Q: What does r2SCAN+D4 give for (HF)4(ClF) (space group P1)?
A: The total magnetic moment per atom is 0.00 μB/atom.

Q: What does r2SCAN+rVV10 give for GaY2S2 (space group P4/nmm, tetragonal)?
A: The total magnetic moment per atom is 0.00 μB/atom.